DFT results

Formula; Case; Functional; Remark; Binding energy against the free atom (positive if bound) [eV]
Pd/θ-TaN(0001) (single adatom, clean Ta-terminated surface); no chemical reaction with the support; PBEsol; the same calculation in r2SCAN+rVV10 missed its lab check; 5.42
a single Bi adatom on bare α-Al2O3(0001); unreacted with the surface; rev-vdW-DF2; the same calculation in r2SCAN+rVV10 missed its lab check; 1.10
Ir (isolated adatom) on HfO2 (monoclinic, bare (-111) face); no chemical reaction with the support; r2SCAN+rVV10; "this method missed its lab check; rests on an intact structure that is metastable against reacting with the surface"; 3.00
adsorbed Mo monomer on TiN(111) precovered with one monolayer of O in the positions of the next N atoms; no chemical reaction with the support; r2SCAN+rVV10; "this method missed its lab check; an idealized termination"; 2.65